First-principles data

Formula; Symmetry; System; Theory; Remark; Result
Hf2TaWC4; No. 139; -; PET-OMat-S (machine-learned potential); -; "elastic constant C44 174.3 GPa; Poisson's ratio (Hill average) 0.218; longitudinal speed of sound in a polycrystal 6.276 km/s; transverse speed of sound in a polycrystal 3.771 km/s; elastic Debye temperature 549.0 K"
ZrTaW2Ge2; No. 99; in the unit cell of ZrTaV2Ge2; HSE06; -; density of states within about 0.2 eV of the Fermi level 0.401 states/eV per atom
CoPtF6; No. 148; (10-10) in-plane biaxial strain of -1.6%; SevenNet-l3i5 (machine-learned potential); without LO-TO splitting; top optical phonon 566 cm-1
Li6PO5Cl; F-43m; -; SOGGA; -; static permittivity 41.9
Sn2TeS2; No. 12; -; optPBE-vdW; -; density of states within about 0.4 eV of the Fermi level 0.467 states/eV per atom
Ir4Ga3Zn; P4/mmm; -; LDA; -; energy of formation -0.40 eV/atom
ordered Sc0.5In0.5N; No. 8; -; r²SCAN; doubtful; hole mass (harmonic mean over directions) 0.698 m_e
Ba2LuPdO6; No. 225; -; MACE-MPA-0 (machine-learned potential); -; "shear modulus (Hill average) 64.03 GPa; Young's modulus (Hill average) 163.1 GPa; elastic constant C11 238.4 GPa; elastic constant C12 60.99 GPa; elastic constant C44 51.37 GPa; Poisson's ratio (Hill average) 0.274"